## polar orthorhombic (Pca21) HfO2 with 12.5% Ce on the cation sites, the dopants filling adjacent cation planes in turn, normal to the a axis, stress-free Hf28Ce4O64 supercell, uniform polarization switching with interchange of the polar and nonpolar layers
DFT-LDA results
remark: not checked against measurements
total energy change on polarization reversal with the dopant configuration frozen: -0.1 meV per formula unit
spontaneous polarisation along c, taken as half the switched charge: 53.0 μC/cm2

## A15 Mo3Si (Pm-3n)
r2SCAN + spin-orbit coupling results
remark: not checked against measurements
combined area of the spin-up and spin-down Fermi surfaces: 31.5 Å⁻²
average Fermi velocity: 6.67 ×10⁵ m/s
Fermi-level DOS per atom: 0.437 states/(eV atom)

## Si(111)–SiO2 interface model 2, O atom (bonded to 2 Si at 1.62 to 1.66 Å with an angle of 126°; 0.1 Å into the Si from the interface) in a stack
HSE06 hybrid DFT results
remark: one small model of the interface
ground-state intrinsic atomic orbital (IAO) charge on the oxygen atom: -0.91 e

## the reaction RuO3(OH)* + H* → RuO3* + H2O* on Ru(10-11)
optB88-vdW//rev-vdW-DF2 results
remark: the same calculation in rev-vdW-DF2 missed its lab check; a bond is so stretched that an adsorbate may be little more than its pieces; the saddle is only one stage's, and another may be higher; the barrier may be far too high, as the path may not begin at the reactant's lowest pose; the path may not begin at the reactant's pose; DFT didn't follow the whole path
activation energy Ea (reference: reactants adsorbed separately): 1.14 eV

## neutral Rb atom interacting with a neutral I atom in vacuum, lowest electronic state found, unrestricted calculation
scalar-relativistic PBE0 results
remark: unlike r2SCAN's
N↑ − N↓ at 1.4 Å separation: 0.00

## Cu_2 cluster on H-terminated Si0.5Ge0.5(100)-(2×1) (one H per dimer atom), before reaction with the surface
DFT (PBEsol) results
remark: the same calculation in r2SCAN+rVV10 missed its lab check; an atom lies within the surface; rests on an intact structure that is metastable against reacting with the surface
energy of the heaped or upright form less the flat-lying form: 0.27 eV

## gas-phase dissociative ionization e⁻ + GaH2Et → GaH2 + C2H5⁺ + 2 e⁻
PBE0-D3(BJ)//ωB97X-D3(BJ) results
remark: not checked against measurements
thermodynamic threshold energy at 0 K: 11.05 eV

## the reaction SiF2I* → SiFI* + F* on Si-terminated C49-TiSi2(021) (axes a < c < b)
optB88-vdW//rev-vdW-DF2 results
remark: the same calculation in rev-vdW-DF2 missed its lab check; a pose with a barely broken bond is lower
activation barrier relative to the adsorbed reactant: 0.74 eV

## gas-phase elimination of an atomic chlorine anion from SnCl3(NCO)⁻ to leave SnCl2(NCO)
ωB97M-V//ωB97X-D3(BJ) results
remark: not checked against measurements
dissociation energy at 0 K: 2.53 eV

## gas-phase reaction BMe(OMe)2 → BMe(OMe) + OMe
PBE0-D3(BJ) results
B-O internuclear distance to the outgoing ligand in the undissociated reactant: 1.367 angstrom
total Wiberg-Mayer bond order to the dissociating ligand: 1.11
k_rel (relaxed force constant) of the bond undergoing dissociation: 589 N/m
Bader fragment charge of the leaving ligand before dissociation: -0.79 e
De (frozen fragment geometries): 565 kJ/mol

## amorphous Si3N4 with 4.3 NH2 and 4.3 NH per nm², reaction NH2* + MeSH → SMe* + NH3 (MeSH = methanethiol), 1.16 nm² cell, gas at 10 Pa
transition-state theory on ωB97M-V//r2SCAN+rVV10 results
remark: not checked against measurements; its edge-sharing tetrahedra may be unusually reactive; one patch of a glass that a learned potential made; the slab has a lower form
Arrhenius activation energy for desorption of the gaseous product at 250 °C: 0.46 eV
lg(k_des/s⁻¹) for gaseous product desorption, T = 250 °C: 10.2

## gas-phase fragmentation of AsHI⁺ to I⁺ and neutral AsH
ωB97M-V//ωB97X-D3(BJ) results
remark: not checked against measurements
dissociation energy at 0 K: 3.79 eV

## reaction CHCCH* → CHC* + CH* on Si-terminated IrSi(011) (axes b < a < c)
harmonic transition-state theory on rev-vdW-DF2 results
remark: this method missed its lab check on barriers
base-10 logarithm of the forward reaction rate constant in s⁻¹ at 200 °C: -6.9
base-10 logarithm of the forward reaction rate constant in s⁻¹ at 300 °C: -3.3
base-10 logarithm of the forward reaction rate constant in s⁻¹ at 400 °C: -0.8
300 °C reverse rate constant per site at unit coverages, log10(k/s⁻¹): 4.5

## gas-phase dissociation AlEtCl2⁺ → AlEtCl⁺ + Cl
ωB97M-V//ωB97X-D3(BJ) results
remark: not checked against measurements
dissociation energy at 0 K: 2.37 eV

## amorphous Ga-Zn oxide (Ga:Zn = 5:1), O atom (neighbours Ga at 1.83 Å (which has 4 O), Ga at 1.88 Å (3 O), Zn at 2.09 Å (4 O); 2.89 Å from the defect) at an O vacancy (charge +1; the missing O was bonded to 3 Ga; nearest metals Ga at 1.6 Å, Ga at 2.3 Å, Ga at 2.5 Å, Ga at 2.9 Å and Ga at 3.3 Å)
LAK on r2SCAN geometries results
remark: not checked against measurements; a learned potential made the glass; it may ionize in a larger cell; this form is never the stable one in HSE06
¹⁷O isotropic hfcc: -66.3 MHz
principal value of A(¹⁷O) with the smallest magnitude: -55.5 MHz
intermediate-magnitude principal component of the oxygen-17 hyperfine interaction: -55.6 MHz
largest-magnitude principal value of the ¹⁷O hyperfine tensor: -87.7 MHz

## CrB-type ScSi, J ⟂ [100] within the (011) surface plane, single crystal, Fuchs-Sondheimer-type diffuse surfaces with p = 0
r2SCAN + a Boltzmann size-effect model results
remark: not checked against measurements; its bulk resistivity comes from a calculation that missed its lab check
line resistivity at 295 K (5 nm CD, aspect ratio 1): 91.2 μΩ cm
line resistivity at 295 K (10 nm CD, aspect ratio 1): 58.0 μΩ cm
line resistivity at 295 K (20 nm CD, aspect ratio 1): 41.8 μΩ cm